Simulation summary

An I_Te center in RhGeTe₃ in #148 was studied in r2SCAN+rVV10 with HSE06 band edges, where its (+/0) thermodynamic transition level above the valence band edge equals 0.54 eV, its donor ionization energy (+/0) equals 0.06 eV, its acceptor ionization energy (0/-) equals 0.56 eV and its (0/-) thermodynamic transition level below the conduction band edge equals 0.04 eV.